PBE0+SOC run on Ag2CaS2 (P-3m1, trigonal) finished: computed minimum direct band gap = 2.620 eV
evGW0@PBEsol run on Au3NaS4Ti (P-43m, cubic) finished: computed minimum direct band gap = 1.104 eV
HSE06 run on BGa2InP4 (R3m, rhombohedral), with the lattice vectors of InGa2BAs4 finished: computed minimum direct band gap = 0.663 eV
PBEsol+D3 run on CFO3RbSr (P-6m2, hexagonal) finished: computed minimum direct band gap = 4.189 eV
B3LYP run on Ca2LaO6Ta (R-3, rhombohedral) finished: computed minimum direct band gap = 5.872 eV, G_Hill = 66.31 GPa, isotropic Young's modulus in the Voigt–Reuss–Hill (VRH) scheme = 169.9 GPa, C11 = 241.5 GPa, C12 = 104.1 GPa, C13 = 70.21 GPa
HSE06 run on CaO6PbTi2 (Pmm2, orthorhombic) finished: computed minimum direct band gap = 4.190 eV
optB88-vdW run on Sr4SbPBr2 (I-4m2) finished: computed minimum direct band gap = 1.465 eV
sX-LDA run on Cd3STe3Zn (R3m, rhombohedral), +3% isotropic strain within the (11-20) plane finished: computed minimum direct band gap = 0.493 eV
HSE06 run on vacancy-ordered double perovskite cesium hexachloroplumbate(IV) (Fm-3m, cubic), with the lattice vectors of Cs2GeCl6 finished: computed minimum direct band gap = 2.733 eV
HLE16 run on Ge2HfO8Pb (P2/m, monoclinic), with the lattice vectors of HfSnGe2O8 finished: computed minimum direct band gap = 1.041 eV
mBEEF run on As2Se3 (Pnma) finished: computed minimum direct band gap = 0.896 eV; vs lab value: As2Se3 (phase not stated): smallest direct gap 2.2 eV (single crystal, optical absorption and photoconduction)
rSCAN run on CaHfO3 (calcium hafnate) (R3c, rhombohedral) finished: computed minimum direct band gap = 5.085 eV